Computed values

Task: estimate the DD-RSH-CAM result for substitutional Li on the Sc site (Li_Sc) in bixbyite Sc2O3 (8a site, CN = 6 (O), d_avg = 2.12 Å) (remark: this charge state isn't settled).
Answer: nearest-neighbour Li–O distance, charge state +4 1.83 Å and Li off-site displacement, q = +4 1.01 Å